| crystal | case | method | remark | mean phonon-defect scattering rate (2 THz) [ns⁻¹] | mean phonon-defect scattering rate (3 THz) [ns⁻¹] | mean phonon-defect scattering rate (4 THz) [ns⁻¹] | mean phonon-defect scattering rate (6 THz) [ns⁻¹] | mean phonon-defect scattering rate (8 THz) [ns⁻¹] | mean phonon-defect scattering rate (12 THz) [ns⁻¹] |
|---|---|---|---|---|---|---|---|---|---|
| 4H-silicon carbide | erbium substitutional on carbon, 4H polytype, C k site, charge state +2, 1 unpaired electron, Er relaxed off-site, free-carrier scattering neglected, defect concentration 1×10²⁰ cm⁻³ | PBEsol (partly with r2SCAN force constants) + T-matrix and Boltzmann transport | the same calculation in r2SCAN missed its lab check on dopants that give free carriers; the defect's scattering is probably a little low; leaves out scattering by the defect's spin or reorientation; from a small supercell, whose images affect the defect strongly | 370 | 300 | 280 | 130 | 240 | 250 |